First-principles data

With DFT-HSE06, we obtain for H interstitial in amorphous InGaZnO<sub>4</sub> (mean of 7 sites, hydroxyl O bonded to 1 Ga + 2 Zn, E<sub>F</sub> = E<sub>CBM</sub>, relative to ½H<sub>2</sub>) (remark: a learned potential made the glass; not checked against measurements) a formation energy (charge +1) of -0.81 eV.
With r²SCAN+rVV10, we obtain for the reaction SiH2Cl2(g) → SiHCl2* + H* (dissociative adsorption) at neighbouring atoms of two dimers in one row (bare Si and bare Si) on clean Si(001) 2×1 (2.36 nm² surface cell) (remark: not checked against measurements; the path was followed in a higher electronic state) a reaction energy (from the separated reactants to the product) of -2.25 eV.
Calculations on the gas-phase dissociative ionization e⁻ + C6F12O → CF3CFC(O)CF2CF3⁺ (rearranged) + CF3 + 2 e⁻ (parent molecule: perfluoro(2-methyl-3-pentanone)) with r²SCAN-D4//ωB97X-D3(BJ) yield a thermochemical threshold energy at 0 K of 12.67 eV.
With r²SCAN on r²SCAN+rVV10 geometries, we obtain for an O atom (bonded to C, and to Si of the surface) of intact adsorbed CO2 on bare NiSi(010), in the setting Pnma, whose b is the shortest axis (coverage 0.89 per nm²) (remark: the thin slab distorts; the surface is metastable, as it has a lower form) a Bader charge of O (ground state) of -1.36 e, a Bader charge of O (with the core hole, counting its charge) of -0.83 e and an adsorbate's gain of Bader electrons with the core hole (which overstates the charge transfer) of 0.50.
With RPBE on r²SCAN geometries, we obtain for a Ru-on-Hf substitution (RuHf) in hafnium nitride [No. 225] (chemical potentials bounded by the elemental phases or spontaneous vacancy formation, competing compounds not considered) (remark: not checked against measurements) a solution energy (Hf-rich, Ru from bulk Ru) of 3.47 eV and a solution energy (N-rich, Ru from bulk Ru) of 2.71 eV.
With r²SCAN+rVV10, we obtain for the reaction Hf* + F* + HI(g) → HfI* + HF(g) at a top Hf atom (originally bonded to 6 F) on (100) facet of HfF<sub>4</sub> (1.52 nm² surface cell) (remark: not checked against measurements) a reaction energy of the ligand's uptake of 0.39 eV.
With transition-state theory on rev-vdW-DF2//r²SCAN+rVV10 (no better than guessing on published processes), we obtain for the initial uptake of MoCl5 after the inhibitor pyridine (100 Pa; a layer with a one-molecule gap in each cell wherever it stays) on clean molybdenum (110) versus OH-terminated amorphous SiO<sub>2</sub> (4.1 OH/nm²) (precursor partial pressure 10 Pa) (remark: this method missed its lab check on sticking probabilities; first steps on ideal surfaces, not a film's selectivity; one patch of a glass that a learned potential made; the limits are for a further step that takes 1 s or no time; the slab has a lower form; this approach missed its lab check on selectivity; uptake on Mo(110) may be too high; uptake on SiO2 may be too low) a lower limit of log10 of the uptake rate on Mo(110) over that on SiO2 (550 °C) of -0.1 and a upper limit of log10 of the uptake rate on Mo(110) over that on SiO2 (550 °C) of 2.8.
With PBE0-D3(BJ)//ωB97X-D3(BJ), we obtain for dissociative electron capture by gaseous TiH<sub>2</sub>F to give TiHF + H⁻ (remark: not checked against measurements) a thermochemical threshold energy at 0 K of 1.96 eV.
With DFT (LDA), we obtain for Ca,W-codoped polar orthorhombic Hf<sub>0.5</sub>Zr<sub>0.5</sub>O<sub>2</sub> (Pca2₁) with 6.25% Ca and 6.25% W on the cation sites (σ = 0, Hf<sub>14</sub>Zr<sub>14</sub>Ca<sub>2</sub>W<sub>2</sub>O<sub>64</sub> SQS (one configuration), monodomain, direction 1 = longest axis, direction 3 = +P defined from the fluorite structure) (remark: not checked against measurements) a piezoelectric constant e33 of -1.62 C/m², a piezoelectric constant e31 of -1.40 C/m², a piezoelectric constant e32 of -1.47 C/m², a piezoelectric constant e15 of -0.16 C/m² and a piezoelectric constant e24 of 0.75 C/m².
Calculations on an interstitial H atom (H<sub>i</sub>) in Al1 Cu1 [No. 12] (unit cell angle β = 125°) with LAK + defect scattering theory (remark: not checked against measurements) yield a residual resistivity in the dilute limit (averaged over directions) of 2.22 μΩ cm per at.%.
With r²SCAN on HSE06 geometries, we obtain for a vacancy–N defect pair (VO–NO) in m-hafnium oxide (charge 0, spin 1/2, on the O site with 4 Hf at a mean 2.20 Å and the O site with 3 Hf at a mean 2.08 Å, about C1 symmetry, nucleus: N with 4 Hf at 2.08 to 2.20 Å, part of the defect, 4.38 Å from the atom with the most spin) a net spin on the atom (in its Voronoi cell) of 0.061 electrons.
Calculations on the band of the symmetric N-H stretch of weakly hydrogen-bonded NH2 bonded to Si (one mode per cell) at the reacting site before the step N-H* + SiH2I2 → N-SiH2I* + HI on β-Si<sub>3</sub>N<sub>4</sub>(0001) functionalized with NH<sub>2</sub> at 6.0/nm² and NH at 6.0/nm² (cell area 1.5 nm²) with r²SCAN+rVV10 (remark: such values missed their lab check in r2SCAN+rVV10) yield a harmonic wavenumber of 3499 cm-1 and a harmonic wavenumber with D in place of H of 2529 cm-1.
With r²SCAN + spin-orbit coupling + Boltzmann transport with a constant relaxation time, we obtain for Ba5 Ga5 Sn1 [No. 187] (r2SCAN-optimized geometry) (remark: the same calculation in r2SCAN missed its lab check on Hall coefficients for a constant mean free path; may not be converged) an ordinary weak-field Hall coefficient at 295 K (negative if electron-like) (field along a) of 8.40 ×10⁻¹⁰ m³/C, an ordinary weak-field Hall coefficient at 295 K (negative if electron-like) (field along c) of -11.2 ×10⁻¹⁰ m³/C and an ordinary weak-field Hall coefficient at 295 K (negative if electron-like) (averaged over directions) of 1.87 ×10⁻¹⁰ m³/C.
With B2GP-PLYP-D3(BJ)//ωB97X-D3(BJ), we obtain for H⁻ formation from gaseous InH<sub>3</sub>(OH<sub>2</sub>) by electron-induced ion-pair dissociation, leaving InH<sub>2</sub>(OH<sub>2</sub>)⁺ (remark: not checked against measurements) a thermochemical threshold energy at 0 K of 8.25 eV.
Calculations on the polar Pca2₁ phase of HfO<sub>2</sub> with 6.25 cat.% In and compensating vacancies on 1.56% of O sites ((111) film, in-plane biaxial strain -2%, a single quasi-random Hf<sub>30</sub>In<sub>2</sub>O<sub>63</sub> configuration) with r²SCAN+rVV10 yield an effective coordination number of In of 6.2, a mean bond length of In of 2.168 Å, an effective coordination number of Hf of 6.7, a mean bond length of Hf of 2.115 Å, an effective coordination number of O of 3.4 and a mean bond length of O of 2.117 Å.
Calculations on the gas-phase ligand-exchange reaction Al(CH<sub>3</sub>)<sub>3</sub> + AlH<sub>3</sub> → AlH(CH<sub>3</sub>)<sub>2</sub> + AlH<sub>2</sub>(CH<sub>3</sub>) with collision theory for hard spheres 5 Å across (remark: not checked against measurements; no saddle was found, and the real rate may be far lower; the pair may be trapped as a complex) yield a log10 of an upper bound on the rate constant in cm³ molecule⁻¹ s⁻¹ (100 °C, high-pressure limit) of -9.3, a log10 of an upper bound on the rate constant in cm³ molecule⁻¹ s⁻¹ (200 °C, high-pressure limit) of -9.3, a log10 of an upper bound on the rate constant in cm³ molecule⁻¹ s⁻¹ (300 °C, high-pressure limit) of -9.2 and a log10 of an upper bound on the rate constant in cm³ molecule⁻¹ s⁻¹ (400 °C, high-pressure limit) of -9.2.
Calculations on the reaction Si-O + HF → Si-F + H-O of one molecule with one Si-O bond in Si<sub>30</sub>B<sub>8</sub>O<sub>72</sub> glass (a borosilicate with cation ratio B:Si = 4:15) (one site selected for a low-lying product, d(Si–O) = 1.63 Å, ∠Si–O–B = 137°, attacked Si with 4 O neighbors, leaving O with 1 B and 1 Si) with r²SCAN+rVV10 (remark: this method missed its lab check on reaction energies; the glass is a bond-switching model) yield a free energy of reaction (each gas at 1 bar, 25 °C) of -0.50 eV, a free energy of reaction (each gas at 1 bar, 400 °C) of 0.07 eV and a free energy of reaction (each gas at 1 bar, 900 °C) of 0.81 eV.
With ωB97M-V//PBE0-D3(BJ), we obtain for gaseous Ru(CO)4(PH3) a ground-state spin multiplicity of 1.
Calculations on an Mg(0001) substrate with a pseudomorphic Pd coating with RPBE (remark: the same calculation in r2SCAN+rVV10 missed its lab check on wetting; this method wrongly makes the bulk metal magnetic) yield an energy per atom to add monolayer 1 from the unstrained bulk metal (negative if it wets) of -0.34 eV, an energy per atom to add monolayer 2 from the unstrained bulk metal of 0.51 eV, an energy per atom to add monolayer 3 from the unstrained bulk metal of 0.23 eV and a change in surface energy from the first monolayer, against the bulk metal of -0.61 J/m².
With DFT-r2SCAN, we obtain for N on O's site in amorphous Ga-Zn oxide (Ga:Zn = 1:5) (at an O site originally bonded to Ga at 1.80 Å, Zn at 1.89 Å, Zn at 1.98 Å, Fermi level at the conduction band minimum, against ½N2 and ½O2) (remark: a learned potential made the glass; not checked against measurements, and a related check on crystals missed; one site in one model) a formation energy (charge +1) of 5.67 eV and a formation energy (charge -1) of 4.44 eV.
With optB88-vdW//rev-vdW-DF2, we obtain for the reaction OOH* → O2* + H* on W(110) (remark: the same calculation in rev-vdW-DF2 missed its lab check; only an estimate, as no saddle converged; the top lies below the separated reactants or products) an activation barrier from the adsorbed reactant of 0.01 eV.
Calculations on acid hydrolysis of the B-O bond in BF<sub>2</sub>-OSi(OH)<sub>3</sub> (a borosilicate glass cluster model) with H<sub>3</sub>O⁺ in aqueous solution (3 additional explicit water molecules, 1 M etchant, associative mechanism) with PBE0-D3(BJ)/SMD//B3LYP-D4 (remark: this method missed its lab check; rough, as its top isn't a saddle; a lower path may exist; probably too high, as the hydronium must stay beside the bond) yield a Gibbs energy barrier at 25 °C (largest rise from the reactants or any minimum reached first) of 43.5 kJ/mol and a log10 of the Eyring rate per bond in s⁻¹ (25 °C, 1 mol/L of etchant) of 5.2.
Calculations on Ir1 Nb1 [No. 51] (r²SCAN geometry, b < c < a setting) with r²SCAN + spin-orbit coupling yield a product ρλ of resistivity and mean free path (constant mean free path, along a) of 12.3 ×10⁻¹⁶ Ω m², a product ρλ of resistivity and mean free path (constant mean free path, along b) of 6.66 ×10⁻¹⁶ Ω m², a product ρλ of resistivity and mean free path (constant mean free path, along c) of 8.83 ×10⁻¹⁶ Ω m² and a product ρλ of resistivity and mean free path (constant mean free path, from the conductivity's mean over directions) of 8.70 ×10⁻¹⁶ Ω m².
Calculations on an O atom (neighbours Ga at 1.85 Å (which has 4 O), Zn at 1.96 Å (4 O), Zn at 2.06 Å (4 O), In at 2.27 Å (6 O); 2.86 Å from the defect) at an O vacancy (charge +2; the missing O was bonded to 1 In, 1 Ga and 2 Zn; nearest metals Zn at 2.4 Å, In at 2.4 Å, Zn at 2.6 Å, Ga at 2.8 Å and Ga at 3.6 Å) in amorphous phase of In-Ga-Zn-O with 1:1:2 cation stoichiometry with r²SCAN with half a core hole (remark: such values missed their lab check; a learned potential made the glass; includes a lasting rearrangement of the glass) yield a shift of the onset of the O K-edge absorption (relative to the same atom without the defect) of -0.29 eV and a shift of the centroid of the O K-edge absorption (relative to the same atom without the defect) of 0.20 eV.